Computed values

Q: What does r2SCAN meta-GGA give for rhombohedral InHf2(PO4)3 (No. 167)?
A: The formation energy relative to the convex hull is 0.0 meV per atom, the E_coh is 6.14 eV atom⁻¹, the density is 4.75 g/cm3 and the formation energy E_f calculated with spin–orbit coupling (SOC) is -2.835 eV atom⁻¹.

Task: estimate the r2SCAN meta-GGA result for Y8CN3S4 (R-3m).
Answer: spectral reflectance R(λ) at 450 nm 18 %, spectral reflectance R(λ) at 550 nm 16 %, spectral reflectance R(λ) at 633 nm 12 % and spectral reflectance R(λ) at 650 nm 15 %

Task: estimate the r2SCAN meta-GGA result for rhombohedral Li4CaAs2 (No. 166).
Answer: ΔE(VB1–VB2) 0.00 eV

Task: estimate the r2SCAN+U result for cubic Co3Rh4O12 (No. 204).
Answer: logarithmic volume derivative of the magnetic moment 0.56 and incompressibility K 237 GPa

Q: What does r2SCAN+rVV10 give for tetragonal Ba2SrPd4Bi3 (No. 115)?
A: The λ_dip (reflectance) is 520 nm and the reflectivity at the dip is 38 %.

Task: estimate the r2SCAN meta-GGA result for tetragonal La2AgAu2 (No. 127).
Answer: number of electrons in occupied 5d states per La atom 2.3, DOS-weighted average of E − E_F over occupied La 5d states -2.42 eV, number of electrons in occupied 4f states per La atom 0.2, DOS-weighted average of E − E_F over occupied La 4f states -2.43 eV, number of electrons in occupied 4d states per Ag atom 9.8 and DOS-weighted average of E − E_F over occupied Ag 4d states -4.50 eV

Q: What does r2SCAN meta-GGA give for Eu5(BO3)3Cl (C2221)?
A: The formation energy relative to the convex hull is 26 meV per atom, the E_coh is 6.15 eV atom⁻¹ and the density is 6.21 g/cm3.

Task: estimate the HSE06 hybrid DFT result for monoclinic BaNb(PO4)2 (No. 12).
Answer: computed minimum vertical gap between the valence and conduction bands 2.36 eV

Task: estimate the r2SCAN+rVV10 result for monoclinic C8H11ClCoN3O5P (No. 12).
Answer: number of electrons in occupied 2p states per O atom 5.0, occupied O 2p band center relative to the valence band maximum -4.82 eV, number of electrons in occupied 2p states per N atom 3.0, occupied N 2p band center relative to the valence band maximum -6.01 eV, number of electrons in occupied 1s states per H atom 0.5 and occupied H 1s band center relative to the valence band maximum -7.73 eV

Q: What does r2SCAN meta-GGA give for SrCaLa2Co (P4/mmm)?
A: The spectral reflectance R(λ) at 450 nm is 55 %, the spectral reflectance R(λ) at 550 nm is 54 %, the spectral reflectance R(λ) at 633 nm is 52 % and the spectral reflectance R(λ) at 650 nm is 53 %.

Task: estimate the r2SCAN meta-GGA result for orthorhombic TbPtSn (No. 62).
Answer: stiffness matrix element C11 174 GPa, stiffness matrix element C12 68.5 GPa, stiffness matrix element C13 71.3 GPa, stiffness matrix element C22 189 GPa, stiffness matrix element C23 128 GPa and stiffness matrix element C33 190 GPa

Task: estimate the r2SCAN+rVV10 shifted to the HSE06 gap result for triclinic Rb2GaNpCl6 (No. 2).
Answer: photon energy at which the direct absorption coefficient reaches 1 μm⁻¹ 3.80 eV, computed offset of the absorption onset above the band gap 0.27 eV, photon energy at which the direct absorption coefficient reaches 10 μm⁻¹ 4.75 eV, α_dir(589 nm) 0.00 per μm and limiting efficiency of a 0.5-micrometre-thick solar cell based on the direct absorption spectrum 0.3 %

Task: estimate the r2SCAN with spin–orbit coupling result for tetragonal SrCoZnP (No. 129).
Answer: m_orb(Co) for M ∥ c 0.004 μ_B and orbital moment μ_L of Co for spins parallel to the a axis 0.004 μ_B

Q: What does r2SCAN meta-GGA give for Ti2MoCo (P4/mmm)?
A: The ε_2 at 0.5 eV excluding the intraband (Drude) term is 80, the ε_2 at 0.75 eV excluding the intraband (Drude) term is 45, the ε_2 at 1 eV excluding the intraband (Drude) term is 28, the ε_2 at 1.25 eV excluding the intraband (Drude) term is 25, the ε_2 at 1.5 eV excluding the intraband (Drude) term is 25 and the ε_2 at 2 eV excluding the intraband (Drude) term is 29.

Task: estimate the r2SCAN meta-GGA result for tetragonal CaLa2In (No. 123).
Answer: electronic density of states at the Fermi level N(E_F) 0.87 per eV per atom

Q: What does r2SCAN meta-GGA give for CaPt2Al2 (I4/mmm) (remark: metallic, and in good metals electrons carry most of the heat)?
A: The K/μ is 3.33, the longitudinal acoustic velocity is 4.25 km/s, the shear wave velocity is 1.97 km/s, the Debye sound velocity v_D is 2.22 km/s, the characteristic Debye temperature Θ is 249 K and the minimum phonon thermal conductivity is 0.65 W/mK.